First-principles data

[CHGNet 0.3.0 (machine-learned potential)] Ti4Cr (I4/m), +1.5% biaxial strain in the (001) plane: min. optical phonon freq. at Γ (imag. as negative) = 98.13 cm⁻¹
[r²SCAN] AuCu4Sn (F-43m): atomic volume = 14.1 A^3/atom